1. Ba on top of SiGe(001): r²SCAN with HSE06 band edges electron barrier 0.507 eV, hole barrier 0.528 eV
2. MoSi2 on top of Ga2AsSb(110): r²SCAN with HSE06 band edges (remark: this method failed a lab check: a barrier's change between two contacts on one III–V crystal; this method failed a lab check: a barrier's change between two nitrides or other such compounds on Si or Ge) electron barrier 0.0856 eV, hole barrier 0.326 eV